First-principles data

Q: What does DFT-LDA give for the (010) facet of cobaltite (cobalt sulfarsenide) (film 16.5 angstroms in thickness)?
A: The E_vac − E_VBM is 4.90 eV.

Task: estimate the MS1 result for the (110) surface of NaGaO2 (space group I-42d) (7.3 Å film).
Answer: E_vac − E_VBM 5.78 eV